Calculated properties

- ZnAg2SiSSe3 in Cm, biaxial ε_∥ = -2.4%, (100) plane: r2SCAN strain energy 7.694 meV atom⁻¹, avg. in-plane stress (+ = tension) -2.151 GPa
- B8 BaO, biaxial ε_∥ = +1%, (10-10) plane: PET-OMAD-S+D3(BJ) (machine-learned potential) strain energy 1.540 meV atom⁻¹, avg. in-plane stress (+ = tension) 1.260 GPa
- CdAs2 in I4122, -2.4% uniaxial strain parallel to [110]: PET-OMat-S (machine-learned potential) strain energy 2.208 meV atom⁻¹, uniaxial tensile stress (negative in compression) -1.111 GPa
- SnInSb in P63mc, -2.4% uniaxial strain parallel to [0001]: HSE06 strain energy 2.240 meV atom⁻¹, uniaxial tensile stress (negative in compression) -1.012 GPa
- CaCu2SiS4 in I-42m, +1.6% uniaxial strain along [100]: r2SCAN strain energy 0.716 meV atom⁻¹, uniaxial tensile stress (negative in compression) 0.753 GPa
- RuRh2Pt in I-4m2, +1.5% uniaxial strain along [001], other dimensions held: PET-OMat-S (machine-learned potential) strain energy 3.811 meV atom⁻¹, uniaxial tensile stress (negative in compression) 5.589 GPa
- chalcopyrite AlAgTe2, +0.8% uniaxial strain parallel to [110]: r2SCAN strain energy 0.287 meV atom⁻¹, uniaxial tensile stress (negative in compression) 0.374 GPa
- rhombohedral BiBaO3, -0.8% uniaxial strain parallel to [0001]: PBEsol strain energy 0.390 meV atom⁻¹, uniaxial tensile stress (negative in compression) -0.995 GPa
- HgP2 in Pna21, uniaxial ε_[001] = +1.5%, ε_⊥ = 0: PBEsol strain energy 1.461 meV atom⁻¹, uniaxial tensile stress (negative in compression) 1.377 GPa
- Y2SrF8 in C2/m, uniaxial ε_[001] = -1.5%, ε_⊥ = 0: PBEsol strain energy 1.486 meV atom⁻¹, uniaxial tensile stress (negative in compression) -2.478 GPa
- AlSb in P63/mmc, biaxial ε_∥ = -1%, (0001) plane: r2SCAN (remark: doubtful) strain energy 1.260 meV atom⁻¹
- CrB-type NiB, [010]–[100] shear strain: +4.5%: MACE-MPA-0 (machine-learned potential) strain energy 6.210 meV atom⁻¹, shear stress τ 5.548 GPa
- NbMo2Si6 in C222, +2% biaxial strain in the (001) plane: SevenNet-0 (machine-learned potential) strain energy 7.063 meV atom⁻¹, avg. in-plane stress (+ = tension) 3.926 GPa
- Ni4Sr3BaSi4 in I4mm, biaxial ε_∥ = +2.25%, (100) plane: r2SCAN (remark: doubtful) strain energy 4.801 meV atom⁻¹
- PbSe2 in Pa-3, biaxial ε_∥ = -1.2%, (111) plane: r2SCAN strain energy 0.878 meV atom⁻¹, avg. in-plane stress (+ = tension) -0.373 GPa
- β-TeO3, biaxial ε_∥ = -1%, (0001) plane: PET-MAD-S 1.6+D3(BJ) (machine-learned potential) strain energy 1.246 meV atom⁻¹, avg. in-plane stress (+ = tension) -1.802 GPa